DFT results

## monoclinic Y2Cs3I9 [C2/c, No. 15]
r2SCAN results
crystal density: 4.21 g/cm³
E_compound − E_competing phases: -2 meV per atom
cohesive energy of the solid: 3.28 eV/atom

## Y3BO6 [Pnma]
r2SCAN results
crystal density: 4.74 g/cm³
E_compound − E_competing phases: 96 meV per atom
cohesive energy of the solid: 7.09 eV/atom